Task: estimate the r2SCAN+rVV10 result for a ferroelectric Pca2_1 Hf0.5Zr0.5O2(001) film sandwiched between Ti-terminated TiN(111) electrodes under short-circuit conditions (t = 8 cation layers, ordered alloy, B1 TiN strain-matched to the film, abrupt monodomain model, P = 0 for cubic fluorite, 1/2 excess F per outermost cation at the top interface, P pointing from bottom to top) (remark: not checked against measurements).
Answer: film-center-to-bulk ratio of out-of-plane polarization 97 %